According to r²SCAN, the Ta2V3C4(0 0 1) surface (space group C2/m) has a vacuum work function of 3.82 eV.
According to r²SCAN, the Ba2Nb5O9(0 0 1) surface (space group P4/mmm) (remark: on the BaO side of (001), with the saddle 0.14 eV below the gas) has a dissociative adsorption barrier of gas-phase NH3 (r2SCAN) of 0.00 eV.